DFT results

Crystal; Space group; Theory; Mass per unit volume [g/cm3]; E_hull (compound itself excluded from the hull) [meV per atom]; E_coh [eV/atom]; DOS at EF [per eV per atom]
AlFe14V; Pm-3m; r2SCAN meta-GGA; 7.54; 20; 4.67; 0.53